formula	system	method	remark	result
bare W(110)	(diisopropylamino)silane adsorbed on a full inhibitor layer of aniline (bound by aniline → C6H6N* + ½ H2; 2.7 per nm²), 1.48 nm² cell	transition-state theory on optB88-vdW//r2SCAN+rVV10	not checked against measurements; the inhibitors move aside, over an unknown barrier; with estimated vibrations	Arrhenius activation energy of molecular desorption at 250 °C 1.49 eV; base-10 logarithm of the rate constant for desorption of the intact molecule in s⁻¹ at 150 °C 0.9; base-10 logarithm of the rate constant for desorption of the intact molecule in s⁻¹ at 250 °C 4.4; base-10 logarithm of the rate constant for desorption of the intact molecule in s⁻¹ at 350 °C 6.7
amorphous HfO₂ surface bearing 6.7 OH groups per nm²	bis(cyclopentadienyl)dihydridomolybdenum adsorbed, at a gas pressure of 10 Pa, in a 1.19 nm² simulation cell	transition-state theory on r2SCAN+rVV10	not checked against measurements; one patch of a glass that a learned potential made	log10 of the fractional coverage of physisorbed or chemisorbed intact molecules in equilibrium with the gas at 250 °C, not counting reactions -1.3
bare TiN(100)	MoCl5 adsorbed on a full inhibitor layer of pentanenitrile (bound by BuCN → C5H8N* + ½ H2; 2.8 per nm²), less one molecule per cell,, 1.78 nm² cell	optB88-vdW//r2SCAN+rVV10	not checked against measurements; its electronic state is in doubt	molecular adsorption energy, E(surface + molecule) − E(surface) − E(molecule) -5.03 eV
methylated amorphous SiO2 (a model of SiOCH), with 2.8 Si-CH3 and 1.4 OH per nm²	bis(N,N'-diisopropylacetamidinato)cobalt adsorbed, 1.45 nm² cell, gas at 10 Pa	transition-state theory on HSE06-D3(BJ)//r2SCAN+rVV10	not checked against measurements; one patch of a glass that a learned potential made; the slab may have a lower form	log10 of the fractional coverage of physisorbed or chemisorbed intact molecules in equilibrium with the gas at 250 °C, not counting reactions -5.4
bare Ru(0001) surface	reaction CCTBA → C12H9Co2O6* + H* (by C-H scission; CCTBA = dicobalt hexacarbonyl tert-butylacetylene) at a full inhibitor layer of aniline (bound by aniline → C6H6N* + ½ H2; 1.9 per nm²), surface cell area 1.57 nm²	rev-vdW-DF2//r2SCAN+rVV10	not checked against measurements; other bonds change too; the inhibitors move aside, over an unknown barrier; the top may be a constrained point on the way into the layer	transition-state energy relative to the separated reactants -0.51 eV; transition-state energy difference between the inhibited and uninhibited surfaces (inhibited − uninhibited, each at its best site) 5.60 eV
bare Cu(111)	reaction [C5H4N]* + HfCp2Me2 → Me* + [C5H4N]Hf(C5H5)2Me* (HfCp2Me2 = bis(cyclopentadienyl)dimethylhafnium) at a full inhibitor layer of pyridine (bound by pyridine → C5H4N* + ½ H2; 4.7 per nm²), 1.48 nm² cell	rev-vdW-DF2//r2SCAN+rVV10	not checked against measurements; from a constrained structure, not a true saddle	transition-state energy relative to the separated reactants 4.76 eV; ΔE‡ (from the adsorbed state) 5.29 eV